Computed values

With DFT (r2SCAN), we obtain for an O atom (bonded to 1 In and 2 Ga; to 1 In, 1 Ga and 1 Zn without the defect; 2.31 Å from the defect) at an O vacancy holding one H (charge -1; as H on metal; the missing O was bonded to 2 In and 2 Ga; nearest metals Ga at 2.1 Å, In at 2.4 Å, Ga at 2.4 Å, In at 2.8 Å and In at 3.2 Å) in amorphous InGaZnO4 (cooled at 270 K/ps) (remark: such values missed their lab check; a learned potential made the glass; it may ionize in a larger cell; metals trap two of the electrons, and in HSE06 such forms are almost never as stable as charge +1; includes a lasting rearrangement of the glass) a ¹⁷O QCC (C_Q) of 5.39 MHz and a η (EFG) of 0.77.